Si vacancy with added H near the interface of SiO2 on the polar faces of 4H-SiC, 3.2 Å into the 4H-SiC from interface 1, the Si face, (0001), of 4H-SiC against SiO2 by HISS (remark: one site in one model; the passivant doesn't stay bonded at the defect; the defect moves or rebonds away from this site; the same calculation in HSE06 missed its lab check) => thermodynamic transition level ε(+3/+1) relative to the 4H-SiC valence band maximum 0.45 eV